amorphous In-Zn oxide (In:Zn = 1:5), Zn atom (bonded to 4 O; 3.26 Å from the defect) at interstitial H (charge -1; as H on metal; nearest metals Zn at 1.6 Å, In at 1.9 Å, Zn at 2.2 Å, Zn at 3.1 Å and In at 3.2 Å); r2SCAN (remark: such values missed their lab check; a learned potential made the glass; usually not the lowest form at this charge; includes a lasting rearrangement of the glass); ⁶⁷Zn NQCC (C_Q): -19.8 MHz; quadrupolar asymmetry parameter ηQ: 0.46
amorphous InGaZnO_x (In/Ga/Zn molar ratio 1/3/6), Zn atom (with a share of the trapped electrons; neighbours O at 1.94, 1.94 and 2.37 Å; nearest metal Ga at 2.36 Å; 1.82 Å from the defect) at an O vacancy with one H 4.0 Å away (charge -1; as H on metal; the missing O was bonded to 2 Ga and 2 Zn; the metals nearest to the vacant site are Ga at 1.3 Å, Zn at 1.8 Å, Zn at 2.0 Å, Zn at 3.1 Å and Ga at 3.6 Å); LAK on r2SCAN geometries (remark: such values missed their lab check; a learned potential made the glass; metals trap two of the electrons, and in HSE06 such forms are almost never as stable as charge +1; includes a lasting rearrangement of the glass); ⁶⁷Zn NQCC (C_Q): 39.7 MHz; quadrupolar asymmetry parameter ηQ: 0.64
amorphous ternary oxide containing gallium and zinc in a mole ratio of 2 to 1, Zn atom (with a share of the trapped electrons; neighbours O at 2.00, 2.01 and 2.08 Å; nearest metal Zn at 2.39 Å; 2.55 Å from the defect) at interstitial H (charge -1; as a hydroxyl; nearest metals Ga at 2.4 Å, Zn at 2.5 Å, Zn at 3.1 Å, Ga at 3.1 Å and Zn at 3.2 Å); r2SCAN (remark: such values missed their lab check; a learned potential made the glass; it may ionize in a larger cell; metals trap two of the electrons); ⁶⁷Zn NQCC (C_Q): -17.0 MHz; quadrupolar asymmetry parameter ηQ: 0.59
amorphous InGaZnO_x (In/Ga/Zn molar ratio 1/1/2), Zn atom (bonded to 4 O; 2.43 Å from the defect) at interstitial H (charge -1; as a hydroxyl; nearest metals Ga at 2.3 Å, Zn at 2.4 Å, In at 3.0 Å, Ga at 3.1 Å and In at 3.1 Å); HSE06 on r2SCAN geometries (remark: such values missed their lab check; a learned potential made the glass; it may ionize in a larger cell; metals trap two of the electrons, and in HSE06 such forms are almost never as stable as charge +1); ⁶⁷Zn NQCC (C_Q): 11.6 MHz